Simulation summary

compound, symmetry, system, method, net spin within the atom's Voronoi cell [electrons]
diamond cubic Si, Fd-3m, "Ir on Si's site, charge 0, spin 1/2, about C3v symmetry, nucleus: Si with 1 Ir at 2.34 Å and 3 Si at 2.35 Å, 2.34 Å from the atom with the most spin", r2SCAN on HSE06 geometries, 0.185